DFT results

K$_6$FeSb$_5$S$_{12}$ (space group C2); HSE; computed lowest direct bandgap 1.95 eV; computed fundamental gap including spin–orbit effects 1.92 eV
CaZn(CO$_3$)$_2$ (space group P-4); PBE0; computed lowest direct bandgap 7.09 eV; crystal density 2.27 g/cm3; vs measured: CaZn(CO3)2 (minrecordite, R-3): density = 3.45 g/cm³ (given as specific gravity)